Calculated properties

Compound; Symmetry; Case; Theory; Remark; Result
reaction Ru(dmpd)2* → Ru(dmpd)* + dmpd* on Ru(0001) precovered with 0.6 dmpd per nm²; -; 1.59 nm² cell, dmpd: 2,4-dimethylpentadienyl; harmonic transition-state theory on rev-vdW-DF2; "this method missed its lab check on clean surfaces' barriers; the path may rise further; only an estimate, as no saddle converged; may be too fast, as any rise to the separated fragments isn't counted"; "log10 of the forward rate constant in s⁻¹ (200 °C) 1.7; log10 of the forward rate constant in s⁻¹ (300 °C) 3.8; log10 of the forward rate constant in s⁻¹ (400 °C) 5.2"
amorphous In-Ga-Zn oxide (In:Ga:Zn = 4:1:1); -; O atom (bonded to 3 In and 1 Zn at 2.02 to 2.47 Å), defect-free, quenched sample 6; LAK on r²SCAN geometries; "such values missed their lab check; a learned potential made the glass"; quadrupole coupling C_Q of ¹⁷O 2.10 MHz
β-gallia; C2/m; pair made of a substitutional zinc impurity at the gallium site and lithium at an interstitial site, charge +2, spin 1, on the Ga site with 4 O at a mean 1.84 Å, about Cs symmetry, nucleus: Zn with 4 O at 1.80 to 2.08 Å, 1 Ga at 2.50 Å and 1 Li at 2.50 Å, part of the defect, 2.99 Å from the atom with the most spin; r²SCAN on HSE06 geometries; the isotropic part lacks core polarization; "isotropic ⁶⁷Zn hyperfine coupling a 0.20 MHz; axial ⁶⁷Zn hyperfine coupling b (A∥ = a + 2b) 0.07 MHz"
the reaction CH3C(CH)(CH3)NH2* + O* → CH3C(C)(CH3)NH2* + OH* on W(110); -; -; harmonic transition-state theory on optB88-vdW//rev-vdW-DF2; the same calculation in rev-vdW-DF2 missed its lab check on barriers; "log10 of the forward rate constant in s⁻¹ (200 °C, per site at unit coverages) -0.6; log10 of the forward rate constant in s⁻¹ (300 °C, per site at unit coverages) 1.9; log10 of the forward rate constant in s⁻¹ (400 °C, per site at unit coverages) 3.6; log10 of the backward rate constant in s⁻¹ (300 °C, per site at unit coverages) 7.0"
tantalum monoarsenide; I4_1md; unsupported (001) film with a thickness of 1.17 nm, made, asymmetric slab of 8 atomic layers, ordered N adlayer (8.4 atoms/nm²) on the Ta-terminated top surface; DFT-r2SCAN; "not checked against measurements; for the clean film: magnetic here, unlike the bulk, perhaps spuriously"; adsorption energy per N atom (against ½ N2, negative if bound, without zero-point energy) -1.40 eV
amorphous 1:3:2 indium-gallium-zinc oxide; -; O atom (bonded to 2 Ga and 1 Zn at 1.85 to 2.19 Å), sample 8, generated by quenching, no defect introduced; r²SCAN with semicore states; "such values missed their lab check; a learned potential made the glass"; quadrupole coupling C_Q of ¹⁷O -3.32 MHz
ZB gallium(III) arsenide; -; pair made of a substitutional carbon impurity at the arsenic site and a vacancy on the arsenic sublattice, charge 0, C1 symmetry, local vibrational mode: the 3rd highest of 3, mainly a stretch of Ga-C; RPBE at r²SCAN's lattice; -; harmonic wavenumber (64-site cell, one k-point) 506 cm-1
adsorbed CO on Ge(110):H with every surface Ge site bearing one H; -; molecularly adsorbed at 0.74 per nm²; r²SCAN+rVV10; -; "deformation energy of the surface 0.00 eV; deformation energy of the adsorbate 0.00 eV; interaction energy of the deformed adsorbate and surface -0.10 eV; nonlocal dispersion term of the adsorption energy -0.07 eV; zero-point energy change on adsorption 0.01 eV; highest harmonic wavenumber of the adsorbate 2186 cm-1"
bare Rh(111); -; "surface Rh atom (bonded to 9 Rh, and to 2 C of the adsorbate; 0.2 Å above the adsorbate-free surface's top heavy atom) beside intact adsorbed dicobalt hexacarbonyl tert-butylacetylene, coverage 1.01 per nm²"; r²SCAN on r²SCAN+rVV10 geometries; "partly dissociated, with a bond stretched by over 18%; at best metastable, as a reacted form is lower"; "Bader charge of Rh (ground state) 0.08 e; Bader charge of Rh (with the core hole, counting its charge) -0.04 e"
amorphous Ta2O5 surface with OH at an areal density of 4.7 nm⁻²; -; "Al atom (in C4H10Al; bonded to 2 C, and to 2 O of the surface) of the adsorbed product of the step O-H* + AlEt3 → O-AlEt2* + C2H6, adsorbate coverage of 0.79 per nm²"; r²SCAN+rVV10; "one small patch, and a learned potential made the glass; the surface is metastable, as it has a lower form; the product may have lower forms"; "shortest bond length Al-C 1.97 Å; longest bond length Al-C 1.98 Å; shortest bond length Al-O (to the surface) 1.80 Å; longest bond length Al-O (to the surface) 1.88 Å; height above the adsorbate-free surface's top heavy atom -0.6 Å"
fcc Cu Σ5 (310)[001] symmetric tilt GB with N on an interstitial site; -; GB coverage: 1 N/(0.20 nm²), loading: tension along the GB normal, T: 0 K, lateral lattice: fixed, bicrystal: 40 sites, min. width: 3.6 Å, GB spacing: 12 Å; DFT-r2SCAN; "not checked against measurements; usually a few % past an instability"; ideal tensile strength (the highest normal stress) 12.7 GPa
pristine GaP(110) surface; -; "etch step (*P)2(*PF)GaF → the surface without it + GaF(g) (GaF leaving; once the site has reacted with 1 F2), 1.25 nm² surface cell"; r²SCAN+rVV10; not checked against measurements; "reaction energy (to the separated products) 3.13 eV; desorption energy of the gaseous product 1.18 eV"
reaction of H2O2 with Zr(OH)2F–OZr(OH)3 (model compound for ZrO2) in water that cleaves the Zr–O linkage but not the reagent's O–O bond; -; 1 M etchant, 3 more waters treated explicitly, bond from the metal to the incoming group forms first; r²SCAN-D4/SMD//B3LYP-D4; "this method missed its lab check; includes the metal's uptake of water; the metal may hold too few waters; forms with a further bridge, which can be much lower, were left out"; "Gibbs energy of the fourth transition state relative to the separated reactants (2 H transfers, 25 °C) -79.9 kJ/mol; Gibbs energy of the fourth intermediate relative to the separated reactants (with the bond whole and a new group other than water on the metal, 25 °C) -117.2 kJ/mol; Gibbs energy of the fifth transition state relative to the separated reactants (Zr-O breaks, 25 °C) -69.3 kJ/mol; Gibbs energy of the product complex relative to the separated reactants (25 °C) -91.5 kJ/mol"
Cl-terminated Si0.5Ge0.5(100)-(2×1) surface with one Cl per dimer atom; -; "etch step Cl(g) → Cl (on the site's own Si), with the surface's Ge-Si parted (the first reaction of Cl• near the Si-Si back bond of (*Ge)(*Si)SiCl2; once the site has reacted with 1 Cl2), 1.22 nm² surface cell"; RPBE//r²SCAN+rVV10; "r2SCAN+rVV10 missed its lab check on barriers; another bond may react more easily; includes the strain of a crowded layer; one random arrangement of the alloy; semilocal DFT tends to lower or remove radicals' barriers; the etchant has already bound at the start; the saddle covers only part of the step; the saddle may be that of another motion"; reverse barrier 1.25 eV
short-circuited W(110)/Pca2_1-Hf0.5Zr0.5O2(001)/W(110) heterostructure; -; 8 cation planes thick, ordered alloy, bcc W strained to fit the film, abrupt single-domain model, polarization counted from cubic fluorite, with Mo in place of all the outermost cations and 1 O added for each outermost cation at its top interface, polarized away from the top interface; r²SCAN+rVV10; "the same calculation in HSE06 missed its lab check; sensitive to spin"; "electron barrier (interface that the polarization points away from) 2.21 eV; electron barrier (interface that the polarization points toward) 2.04 eV; hole barrier (interface that the polarization points away from) 2.42 eV; hole barrier (interface that the polarization points toward) 2.59 eV"
amorphous Ga-Zn mixed oxide with a molar Ga-to-Zn ratio of 2:1; -; "H atom (of a hydroxyl; nearest O at 0.975 and 2.20 Å; its O has Ga at 2.03 Å (which has 5 O), Ga at 2.04 Å (5 O), Zn at 2.11 Å (4 O)) at an O vacancy holding two H (charge +2; as one H on metal and a hydroxyl; the missing O was bonded to 2 Ga and 1 Zn; nearest metals Zn at 1.7 Å, Ga at 1.8 Å, Ga at 3.1 Å, Ga at 3.3 Å and Ga at 3.3 Å)"; DFT-r2SCAN; "such values missed their lab check, which had only other elements; a learned potential made the glass; includes a lasting rearrangement of the glass"; "quadrupole coupling C_Q of ²H 0.269 MHz; field-gradient asymmetry η 0.03"
monoclinic zirconium oxide; P2_1/c; pair made of a substitutional germanium impurity at the zirconium site and a substitutional hafnium impurity at the zirconium site, charge +1, spin 1/2, about C1 symmetry, nucleus: Ge with 6 O at 1.85 to 2.15 Å, part of the defect, 2.88 Å from the atom with the most spin; DFT-HSE06; -; "quadrupole coupling eQVzz/h of ⁷³Ge -21.9 MHz; field-gradient asymmetry η 0.09; net spin on the atom (in its Voronoi cell) -0.003 electrons; net p spin on the atom (in its PAW sphere) -0.002 electrons; net d spin on the atom (in its PAW sphere) -0.001 electrons"
single Ti atom adsorbed on Pt(100); -; -; transition-state theory on PBEsol with r²SCAN+rVV10's prefactor; "the same calculation in r2SCAN+rVV10 missed its lab check on barriers; the adatom is metastable, as it's lower once it enters or rearranges the surface; the prefactor is assumed, and may be tenfold off"; "rate per path of exchange with a surface atom (25 °C) 74 s⁻¹; rate per path of exchange with a surface atom (100 °C) 11000 s⁻¹; rate per path of exchange with a surface atom (250 °C) 3e+06 s⁻¹; rate per path of exchange with a surface atom (400 °C) 7e+07 s⁻¹"
w-aluminium nitride; -; pair made of a substitutional gallium impurity at the aluminum site and a nitrogen self-interstitial, charge +1, spin 1, about Cs symmetry, nucleus: Al with 4 N at 1.84 to 1.88 Å, 2.62 Å from the atom with the most spin, mean of 2 alike; PBEsol on HSE06 geometries; -; "quadrupole coupling eQVzz/h of ²⁷Al 12.3 MHz; net spin on the atom (in its Voronoi cell) 0.032 electrons"
amorphous In-Ga-Zn oxide (In:Ga:Zn = 1:1:2); -; Zn atom (bonded to 4 O at 1.96 to 2.07 Å), defect-free, quenched sample 8; r²SCAN with semicore states; "such values missed their lab check; a learned potential made the glass"; quadrupole coupling C_Q of ⁶⁷Zn 11.6 MHz
Ga_As defect near the Al2O3-on-In0.5Ga0.5As(110) interface; -; distance into In0.5Ga0.5As from interface 1 of 5.1 Å, interface 1 being the upper (110) face of In0.5Ga0.5As against Al2O3, neighbours 2 Ga + 2 In; DFT-HSE06; "one site in one model; this method missed its lab check"; isotropic Ga-69 hyperfine coupling of the atom with the most spin (charge state -1) -7.3 MHz
β-Si3N4(0001) with NH2 and NH coverages of 6.0 and 6.0 nm⁻²; -; "band of the antisymmetric N-H stretch of weakly hydrogen-bonded NH2 bonded to Hf and Si (the lower in wavenumber of 2 such; one mode per cell) at the reacting site after the step N-H* + N-HfCl3* → (N)2HfCl2* + HCl (earlier: HfCl4 binds at N-H and loses Cl as HCl), cell area 1.5 nm²"; r²SCAN+rVV10; the product may have lower forms; "mean length of the stretching bonds 1.019 Å; Cartesian force constant between the bond's two atoms (along the bond) 39.2 eV/Å²; hydrogen-bond length from H to N 2.28 Å"
ZB indium(III) phosphide; -; pair made of a substitutional selenium impurity at the phosphorus site and a vacancy on the indium sublattice, charge -1, spin 1/2, about Cs symmetry, nucleus: P with 4 In at 2.56 to 2.57 Å, 4.05 Å from the atom with the most spin; PBEsol on HSE06 geometries; -; net spin on the atom (in its Voronoi cell) 0.043 electrons
chlorine interstitial in the subsurface region of NiAl(100) (Al-terminated); -; energetically most favourable site 2.15–4.3 Å into the slab, at 1.5 Cl atoms per square nanometre; BEEF-vdW on rescaled rev-vdW-DF2 geometries; "the same calculation in rev-vdW-DF2 missed its lab check on pure metals; the clean slab may be magnetic; a host atom moved far off its site; metastable, as a structure with a displaced host atom lies over 1 eV lower"; absorption energy (Cl taken from gaseous HCl minus ½ H2, negative if exothermic) 5.50 eV